Simulation summary

Task: estimate the r2SCAN+rVV10 result for the (010) surface of MnPt2Zn8 (space group Immm) (10.5 Å film) (remark: not the ground state).
Answer: net magnetization 0.3 μB/atom

Q: What does DFT-r2SCAN give for a (001) slab of NiPt5Fe6 (space group No. 71) (film 11.2 angstroms in thickness)?
A: The net magnetization is 1.8 μB/atom.

Task: estimate the DFT-HSE06 result for a (110) slab of CuPt4Co3 (space group No. 123) (film 5.7 angstroms in thickness) (remark: doubtful: the cells may be in different spin or electronic states, so their differences needn't come from the stated change).
Answer: net magnetization 1.1 μB/atom

Task: estimate the DFT-PBEsol result for a (110) thin film of MnW2Ti (thickness t ≈ 9 Å).
Answer: net magnetization 0.2 μB/atom